crystal	case	method	remark	result
atomic O adsorbed on chlorinated α-Al2O3(0001), with 5.1 terminal Cl and 5.1 bridging OH per nm²	coverage 0.73 per nm²	r2SCAN+rVV10	at best metastable, as a reacted form is lower in r2SCAN+rVV10; a bond of the surface opens	closest bonding distance of adsorbate O to surface Al 1.87 angstrom; d(O_ads–O_surf), shortest 1.48 angstrom
SiO on Al/Ni-terminated NiAl(110)	-	rev-vdW-DF2	-	shortest interfacial O–Al bond, adsorbate O to surface Al 1.82 angstrom; shortest interfacial Si–Ni bond, adsorbate Si to surface Ni 2.32 angstrom; shortest interfacial Si–Al bond, adsorbate Si to surface Al 2.62 angstrom; intramolecular O–Si bond length of the adsorbed species 1.64 angstrom
AlH2(acac) adsorbed on Al-terminated θ-CuAl2(001)	acac: acetylacetonate	rev-vdW-DF2	the surface itself rearranges	shortest interfacial O–Al bond, adsorbate O to surface Al 1.87 angstrom; shortest interfacial C–Al bond, adsorbate C to surface Al 2.11 angstrom; shortest interfacial H–Al bond, adsorbate H to surface Al 1.82 angstrom; maximum C-C bond length within the adsorbate 1.52 angstrom; longest Al-O bond length in the adsorbate 1.84 angstrom; longest C-O bond length in the adsorbate 1.53 angstrom